Computed values

[PBE] monoclinic ordered AgBr₀.₅I₀.₅ (space group C2/m, monoclinic), (100) slab, 6.4 Å thick film (remark: doubtful: the cells may differ in a second way, such as a distortion that only some of them made, so their differences needn't come from the stated change): electron affinity (EA) = 4.91 eV
[MACE-MPA-0 (machine-learned potential)] monoclinic ordered Hf₀.₅Zr₀.₂₅Ti₀.₂₅O₂ (space group Pm, monoclinic), neutral Liᵢ center, 24-site supercell, all Δμ = 0 relative to the elemental phases: E_f = -1.96 eV
[PBE] rock-salt tantalum monocarbide, (110) slab, 9.4 Å thick film (remark: doubtful: it includes the strain energy of another functional's geometry): surface energy σ = 3.20 J m-2 [experiment: TaC (phase not stated): mean surface energy 1.29 J/m² (1373 K)]
[SevenNet-0 (machine-learned potential)] monoclinic ScInSi₂O₇ (space group C2, monoclinic): Voigt–Reuss–Hill shear modulus = 60.99 GPa, VRH-averaged elastic modulus E = 161.2 GPa